- monoclinic aluminum monoselenide (C2/m), sheet, 4 monolayers: optB88-vdW conduction band minimum below the vacuum level 3.54 eV